[DFT-r2SCAN] MgF2 (space group P42/mnm), rutile type, tensile loading in the [001] direction, transverse and shear stresses relaxed: lateral strain in the [100] direction at 15% elongation = -3.5 %, lateral strain in the [100] direction at 17.5% elongation = -4.0 %
[r2SCAN+rVV10] SnS2 (space group P-3m1), 1T phase, [10-10] uniaxial tensile loading, remaining stresses relaxed to zero: lateral strain in the [-12-10] direction at 1% elongation = -0.2 %, lateral strain in the [-12-10] direction at 2.5% elongation = -0.5 %, lateral strain in the [-12-10] direction at 5% elongation = -0.9 %, lateral strain in the [-12-10] direction at 7.5% elongation = -1.3 %, lateral strain in the [-12-10] direction at 10% elongation = -1.5 %, lateral strain in the [-12-10] direction at 12.5% elongation = -1.7 %
[DFT-r2SCAN] NiGe (space group Pnma), isostructural with MnP, axes chosen so that b < a < c, pulled parallel to [010], only the axial stress nonzero: lateral strain in the [100] direction at 1% elongation = -0.4 %, lateral strain in the [100] direction at 2.5% elongation = -1.1 %, lateral strain in the [100] direction at 5% elongation = -2.3 %, lateral strain in the [100] direction at 7.5% elongation = -3.3 %, lateral strain in the [100] direction at 8.8% elongation = -3.7 %, lateral strain in the [100] direction at 10% elongation = -4.1 %
[DFT-r2SCAN] IrSi (space group Pnma), MnP-type structure, axes b < a < c, in tension along [010], other stresses relaxed (remark: past the first instability in r2SCAN): lateral strain normal to both the tensile axis and [100] at 30% elongation = -17.4 %
[DFT-r2SCAN] Ru (space group Fm-3m), constant hydrostatic P = −2 GPa, tension ∥ [111], other σij relaxed, σ and ε referenced to the state under P alone: lateral strain normal to both the tensile axis and [1-10] at 1% elongation = -0.2 %, lateral strain normal to both the tensile axis and [1-10] at 2.5% elongation = -0.4 %
[DFT-r2SCAN] SiO2 (space group P41212), low cristobalite, [110] uniaxial tensile loading, transverse and shear stresses relaxed (remark: the structure may change to another form before the highest stress; past the peak, where the crystal may have given way; past the first instability in r2SCAN): lateral strain in the [001] direction at 55% elongation = -1.1 %
[DFT-r2SCAN] NiSi2 (space group Fm-3m), CaF2 prototype, tensile axis ∥ [100], all other σij = 0: lateral strain normal to both the tensile axis and [010] at 1% elongation = -0.4 %, lateral strain normal to both the tensile axis and [010] at 2.5% elongation = -1.0 %, lateral strain normal to both the tensile axis and [010] at 5% elongation = -1.9 %, lateral strain normal to both the tensile axis and [010] at 7.5% elongation = -2.7 %, lateral strain normal to both the tensile axis and [010] at 10% elongation = -3.4 %, lateral strain normal to both the tensile axis and [010] at 12.5% elongation = -4.1 %
[DFT-r2SCAN] AlP (space group F-43m), in tension along [100], other stresses relaxed: lateral strain normal to both the tensile axis and [010] at 30% elongation = -5.0 %
[DFT-r2SCAN] Al2Cu (space group I4/mcm), C16-type, [110] tensile loading, transverse and shear stresses relaxed (remark: the structure may change to another form before the highest stress; past the first instability in r2SCAN): lateral strain in the [001] direction at 27.5% elongation = -0.7 %
[DFT-r2SCAN] ZrSi2 (space group Cmcm), C49 phase (c < a < b setting), uniaxial tension along [100], lateral stresses relaxed: lateral strain in the [010] direction at 1% elongation = -0.3 %, lateral strain in the [010] direction at 2.5% elongation = -0.8 %, lateral strain in the [010] direction at 5% elongation = -1.6 %, lateral strain in the [010] direction at 7.5% elongation = -2.1 %
[DFT-r2SCAN] CdSe (space group P63mc), wurtzite structure, in tension along [10-10], other stresses relaxed: lateral strain normal to both the tensile axis and [-12-10] at 15% elongation = -5.2 %, lateral strain normal to both the tensile axis and [-12-10] at 17.5% elongation = -6.3 %, lateral strain normal to both the tensile axis and [-12-10] at 19.3% elongation = -6.9 %, lateral strain normal to both the tensile axis and [-12-10] at 20% elongation = -7.1 %, lateral strain normal to both the tensile axis and [-12-10] at 20.6% elongation = -7.3 %, lateral strain normal to both the tensile axis and [-12-10] at 21.2% elongation = -7.1 %
[DFT-r2SCAN] Zr (space group P63/mmc), in tension along [2-1-10], other stresses relaxed: lateral strain in the [0001] direction at 6.2% elongation = -2.2 %, lateral strain in the [0001] direction at 7.5% elongation = -2.9 %